compound; case; theory; remark; result
free-standing (-101) slab of monoclinic (P21/c) Hf0.5Zr0.5O2 with 8 cation layers; alternating Hf/Zr layers, coverage of 4 H2O per 35 Å² surface cell on each side; one-shot HSE06 on r2SCAN+rVV10 orbitals and geometries; the same calculation in r2SCAN+rVV10 missed its lab check; "E_surf (mean of both faces, relative to the crystal and free H2O at 0 K) -0.45 J/m^2; average adsorption energy E_ads per H2O molecule, referenced to the clean slab (negative if favourable) -1.018 eV"
t-ZrO2 (110) slab in vacuum (P42/nmc, 6 cation layers); orientation referred to a 3.6 Å × 3.6 Å × 5.2 Å cell, in-plane strain ε_xx = ε_yy = -3%, uncovered faces; one-shot HSE06 on r2SCAN+rVV10 orbitals and geometries; "not checked against measurements; it may have no barrier to the lower form; only metastable"; "E_surf (mean of both faces, relative to the equally strained crystal) 1.56 J/m^2; excess energy over the strain-free bulk monoclinic polymorph (P21/c) 580.8 meV per cation"